Computed values

With r2SCAN meta-GGA, we obtain for the (11-20) surface of Co4PtNi3 in R3m (6.3 Å film) a magnetic moment of 1.3 μB per atom.
With HSEsol, we obtain for the (100) surface of Sc2MnRh3 in Cmmm (6.5 Å film) a magnetic moment of 0.8 μB per atom.